{"formula": "monoclinic HfO2", "sg": "P2_1/c, no. 14", "case": "Hf self-interstitial (Hf_i), charge +3, spin 1/2, about C1 symmetry, nucleus: O with 4 Hf at 2.02 to 2.23 Å, 2.02 Å from the atom with the most spin", "xc": "PBEsol on HSE06 geometries", "isotropic ¹⁷O hyperfine coupling a [MHz]": -0.32, "axial ¹⁷O hyperfine coupling b (A∥ = a + 2b) [MHz]": -4.02, "quadrupole coupling eQVzz/h of ¹⁷O [MHz]": -2.08, "net spin on the atom (in its Voronoi cell) [electrons]": 0.034}
{"formula": "electron-impact dissociative attachment of InHBr gas forming InH and Br⁻", "xc": "r2SCAN-D4//ωB97X-D3(BJ)", "remark": "not checked against measurements", "thermochemical threshold energy at 0 K [eV]": -0.86}
{"formula": "a-InGaZnO (In:Ga:Zn = 2:1:3)", "case": "O atom (bonded to 2 In, 1 Ga and 1 Zn; 2.94 Å from the defect) at an O vacancy holding one H (charge -1; as H on metal; the missing O was bonded to 1 In, 1 Ga and 2 Zn; nearest metals In at 1.9 Å, Ga at 1.9 Å, Zn at 2.4 Å, Zn at 2.4 Å and Zn at 3.4 Å)", "xc": "LAK on r2SCAN geometries", "remark": "such values missed their lab check; a learned potential made the glass; it may ionize in a larger cell; metals trap two of the electrons, and in HSE06 such forms are almost never as stable as charge +1", "quadrupole coupling C_Q of ¹⁷O [MHz]": 2.40}
{"formula": "alpha-quartz SiO2", "sg": "P3221", "case": "F on O's site next to interstitial H, charge +1, spin 1/2, about C1 symmetry, nucleus: O with 2 Si at 1.57 to 1.62 Å, 2.25 Å from the atom with the most spin", "xc": "r2SCAN on HSE06 geometries", "remark": "this charge is never the stable one", "quadrupole coupling eQVzz/h of ¹⁷O [MHz]": -5.55, "net spin on the atom (in its Voronoi cell) [electrons]": 0.058}